DFT results

DFT-LDA gives RbF(001) (Fm-3m) (5.5 Å film) a mean distance to the nearest neighbour of 2.654 Å, a distance between the film's outermost nuclei of 2.755 Å and a shortest distance between two atoms of 2.654 Å.
DFT (PBE) predicts that the (110) surface of MoGeSi (I4mm) (6.9 Å film) has a mean distance to the nearest neighbour of 2.579 Å, a distance between the film's outermost nuclei of 4.915 Å and a shortest distance between two atoms of 2.522 Å.
DFT (PBE) gives NaCuCl2(11-20) (P3m1) (4.1 Å film) a mean distance to the nearest neighbour of 2.343 Å, a distance between the film's outermost nuclei of 2.389 Å and a shortest distance between two atoms of 2.247 Å.
DFT (PBEsol) predicts that NbMo2(10-10) (P-3m1) (13.1 Å film) (remark: doubtful: the cells may differ in a second way, such as a distortion that only some of them made, so their differences needn't come from the stated change) has a mean distance to the nearest neighbour of 2.548 Å, a distance between the film's outermost nuclei of 10.85 Å and a shortest distance between two atoms of 2.513 Å.
DFT (PBEsol) gives In2AlSb2As(11-20) (P3m1) (11.1 Å film) a mean distance to the nearest neighbour of 2.631 Å, a distance between the film's outermost nuclei of 9.820 Å and a shortest distance between two atoms of 2.418 Å.
DFT (PBE) predicts that the (11-20) surface of GaAl3Sb4 (R3m) (6.6 Å film) has a mean distance to the nearest neighbour of 2.690 Å, a distance between the film's outermost nuclei of 4.933 Å and a shortest distance between two atoms of 2.677 Å.
DFT (PBEsol) predicts that Si2CGe(11-20) (R3m) (6.7 Å film) has a mean distance to the nearest neighbour of 2.006 Å, a distance between the film's outermost nuclei of 6.709 Å and a shortest distance between two atoms of 1.832 Å.
DFT (PBEsol) predicts that CoCu(001) (P2/m) (18.2 Å film) has a mean distance to the nearest neighbour of 2.411 Å, a distance between the film's outermost nuclei of 16.32 Å and a shortest distance between two atoms of 2.363 Å.